Simulation summary

formula, symmetry, expt., method, remark, calculated E_gap [eV]
Tl2La2PaS6, "C2/m, no. 12", -, DFT-HSE06, -, 2.12
Ag2ZnCl5, "C2/c, no. 15", -, r2SCAN+rVV10, -, 0.00
TbCuS2, "P2_1/c, no. 14", -, DFT-r2SCAN, 4f levels left out, 1.49
Cu3(PO4)2 (copper(II) phosphate), "R3, no. 146", -, DFT-r2SCAN, -, 1.22
V3O4F2, "P2_1, no. 4", -, DFT-HSE06, -, 1.44
Cs2GaH3P4O14, P21/c, -, DFT-HSE06, -, 7.09
Rb2VI5, "Cm, no. 8", -, r2SCAN+U+rVV10, -, 1.05
CsRbBe2Br6, "C2/c, no. 15", -, DFT-HSE06, -, 5.67
Ba3SrRe2O9, "P6_3/m, no. 176", -, DFT-HSE06, -, 1.31
phenakite-type beryllium phosphorus nitride, -, -, DFT-HSE06, -, 5.59
Na2ZnGe2S6, "Cc, no. 9", band gap 3.25 eV, DFT-HSE06, -, 3.49
CaRh2O4, "Fd-3m, no. 227", -, DFT-r2SCAN, -, 1.62
Ca2Sb2O2Se3, "C2/m, no. 12", -, DFT-HSE06, -, 0.63
TiPd4Al, "C2/m, no. 12", -, DFT-r2SCAN, -, 0.00
Y2Rh3GaSi4, "P-4m2, no. 115", -, DFT-r2SCAN, -, 0.00
Li2SeBr6, "P-31m, no. 162", -, DFT-HSE06, -, 2.98